Simulation summary

GaNi₂HfAs [I4mm, #107], (100)-oriented surface, t_film = 5.7 Å | PBE | surface energy 1.49 J/m2
niobium phosphide (NbP) [I4₁md, #109], (110)-oriented surface, t_film = 5.9 Å | PBEsol | surface energy 2.49 J/m2
In2PSb [P3m1], (11-20) surface, 8.7 Å film | PET-OMAD-S (machine-learned potential) | surface energy 0.39 J/m2
PbMg [C2/m, #12], (100)-oriented surface, t_film = 5.5 Å | EAM (force field) | surface energy 0.41 J/m2
Ti2PtPdSi2 [Pmn21], (100) surface, 7.6 Å film | PBE | surface energy 2.20 J/m2
WV [Cmmm, #65], (010)-oriented surface, t_film = 4.4 Å | LDA (remark: doubtful: it includes the strain energy of another functional's geometry) | surface energy 3.30 J/m2
CuCoCr [Imm2, #44], (100)-oriented surface, t_film = 5.0 Å | PBEsol (remark: doubtful) | surface energy 2.77 J/m2
PdCo [C2/m, #12], (001)-oriented surface, t_film = 8.7 Å | PBEsol | surface energy 2.15 J/m2
lutetium nickel borocarbide (LuNi₂B₂C) [I4/mmm, #139], (100)-oriented surface, t_film = 3.4 Å | AM05 (remark: doubtful: it includes the strain energy of another functional's geometry) | surface energy 2.61 J/m2
SrCl2 [Pnnm], (100) surface, 6.6 Å film | PBEsol | surface energy 0.26 J/m2
1T-nickel ditelluride [P3̄m1, #164], (112̄0)-oriented surface, t_film = 7.7 Å | SevenNet-0 (machine-learned potential) | surface energy 0.45 J/m2
NiPdSi [Amm2, #38], (010)-oriented surface, t_film = 11.2 Å | r²SCAN (remark: doubtful: it includes the strain energy of another functional's geometry) | surface energy 1.63 J/m2
tungsten phosphide (WP) [P6̄m2, #187], (112̄0)-oriented surface, t_film = 11.2 Å | PBEsol | surface energy 2.62 J/m2
TaSiC₂ [P6₃mc, #186], (101̄0)-oriented surface, t_film = 8.3 Å | PBEsol | surface energy 1.83 J/m2
Cu₃Ni [R3̄m, #166], (112̄0)-oriented surface, t_film = 3.7 Å | r²SCAN (remark: doubtful: it includes the strain energy of another functional's geometry) | surface energy 2.07 J/m2
ZnCdSe2 [R3m], (11-20) surface, 4.1 Å film | PBEsol | surface energy 0.28 J/m2
güggenite (Cu₂MgO₃), (100)-oriented surface, t_film = 4.1 Å | PW91 (remark: doubtful: it includes the strain energy of another functional's geometry) | surface energy 1.09 J/m2
delta′-niobium nitride [P6₃/mmc, #194], (101̄0)-oriented surface, t_film = 5.1 Å | PBEsol | surface energy 2.48 J/m2
β-gallium(III) oxide, (100)-oriented surface, t_film = 11.9 Å | revPBE (remark: doubtful: it includes the strain energy of another functional's geometry) | surface energy 0.26 J/m2
nickel monoaluminide (NiAl) [R3̄m, #166], (101̄0)-oriented surface, t_film = 3.9 Å | PBEsol | surface energy 1.81 J/m2
CuPt-ordered InGaAs2 [R3m], (11-20) surface, 10.4 Å film | r²SCAN (remark: doubtful: it includes the strain energy of another functional's geometry) | surface energy 0.58 J/m2
CSi₃ [R3m, #160], (112̄0)-oriented surface, t_film = 6.7 Å | PBE (remark: doubtful: it includes the strain energy of another functional's geometry) | surface energy 0.96 J/m2
HfSiO [P4/nmm, #129], (100)-oriented surface, t_film = 6.5 Å | PBE | surface energy 1.07 J/m2
rock-salt KCl [Fm-3m], (001) surface, 15.6 Å film | PBE+D3(BJ) (remark: doubtful: it includes the strain energy of another functional's geometry) | surface energy 0.23 J/m2; vs lab value: surface energy = 0.11 J/m² ((001) face, extrapolated to 0 K, cleavage or contact angle)
titanium orthosilicate (TiSiO₄) [Cmmm, #65], (010)-oriented surface, t_film = 6.4 Å | MACE-MPA-0 (machine-learned potential) | surface energy 0.57 J/m2
ZrCs₂PAs [Immm, #71], (100)-oriented surface, t_film = 10.4 Å | optB88-vdW (remark: doubtful: it includes the strain energy of another functional's geometry) | surface energy 0.33 J/m2
ordered Sn₀.₅Ge₀.₅Te [Cm, #8], (010)-oriented surface, t_film = 12.9 Å | PBE (remark: doubtful: it includes the strain energy of another functional's geometry) | surface energy 0.22 J/m2
ZnMgSSe [R3m, #160], (112̄0)-oriented surface, t_film = 6.0 Å | r²SCAN (remark: doubtful: it includes the strain energy of another functional's geometry) | surface energy 0.54 J/m2
barium zincate (BaZnO₂) [P3₁21, #152], (101̄0)-oriented surface, t_film = 11.9 Å | PET-OMat-S (machine-learned potential) | surface energy 0.76 J/m2
ordered Sn₀.₅Si₀.₅O₂ [Cmmm, #65], (010)-oriented surface, t_film = 6.4 Å | PW91 (remark: doubtful: it includes the strain energy of another functional's geometry) | surface energy 0.91 J/m2
VScSi₂ [Pmn2₁, #31], (100)-oriented surface, t_film = 7.2 Å | WC (remark: doubtful: it includes the strain energy of another functional's geometry) | surface energy 1.90 J/m2
PdCo2 [P-3m1], (10-10) surface, 4.6 Å film | MEAM (force field) | surface energy 1.95 J/m2